First-principles data

1. tetragonal Sn2TlBr5 in I4/mcm, (001) surface, outermost layer a half-occupied layer of Tl, subsurface 2 Br: r²SCAN+rVV10 specific surface energy 0.22 J m⁻²
2. phase II cesium nitrate, (11-20) surface, outermost layer 2 O, subsurface O and Cs3N2O, from the bulk band edges: r2SCAN meta-GGA electron affinity 2.27 eV
3. rhombohedral Y2GeI2 in R-3m: HSE06 hybrid DFT calculated E_g (monolayer) 0.61 eV
4. κ-Co3AlC in Pm-3m, (111) surface, ending in half a plane of C over Co3Al: r2SCAN meta-GGA specific surface energy 2.39 J m⁻²
5. tetragonal In2La2BaO7 in P42/mnm, (100) surface, outermost layer a half-occupied layer of O, subsurface 2 O, from the bulk band edges: r2SCAN meta-GGA electron affinity 2.77 eV
6. BaGeO3 in P212121, Sb on Ge's site: r²SCAN with HSE06 band edges unpaired-spin count for q = +1 0.00, unpaired-spin count for q = 0 1, unpaired-spin count for q = -1 0.00
7. monoclinic zirconium oxide, Zr-site Cu: r²SCAN with HSE06 band edges unpaired-spin count for q = +3 0.00, unpaired-spin count for q = +2 1, unpaired-spin count for q = +1 0.00, unpaired-spin count for q = -2 1, unpaired-spin count for q = -3 0.00
8. orthorhombic MoRb2O2F4 in Ama2, Rb vacancy, site 4b at 0.25 0.05 0: HSE06 hybrid DFT (remark: further charges may be stable) E(0/-) - E_VBM 0.83 eV, E_CBM - E(0/-) 4.28 eV
9. cubic NbTiBa2O6 in Fm-3m, (111) surface, outermost layer a half-occupied layer of Ti, subsurface BaO3: r2SCAN meta-GGA mean tensile surface stress (τ_11 + τ_22)/2 -1.6 N/m
10. LaTi2Al20 in Fd-3m, neutral La vacancy, La-rich: r2SCAN meta-GGA unrelaxed defect formation energy 3.53 eV, change in total magnetic moment 0.0 μ_B
11. orthorhombic ZnCaBaP2 in Cmc21, Zn vacancy: r²SCAN+rVV10 with HSE06 band edges (remark: further charges may be stable) E(4+/2-) - E_VBM 0.14 eV, E_CBM - E(4+/2-) 1.05 eV
12. trigonal PtBaAsO6 in P312, (10-11) surface, outermost layer 2 O, subsurface As: r2SCAN meta-GGA WF 6.18 eV
13. cubic Ti4ON3 in Pm-3m, dilute Ti-site Ba: r2SCAN meta-GGA solution energy at the solubility limit 8.52 eV, volume change ΔV 18.8 Å³ per solute atom
14. Cu2Cd0.333Zn0.667GeSe4 in I-42m, random-alloy phase: r2SCAN meta-GGA E_form -0.43 eV/atom
15. Mg2ZnSeS2 in Cmc21, N on S's site: r²SCAN with HSE06 band edges unpaired-spin count for q = +3 0.00, unpaired-spin count for q = 0 1, unpaired-spin count for q = -1 0.00
16. Ba3SiO in Imma, (121) surface, ending in 2 Ba over Ba: r²SCAN+rVV10 (remark: The ionisation energy lies outside the usual range, so it may be wrong) mean tensile surface stress (τ_11 + τ_22)/2 0.7 N/m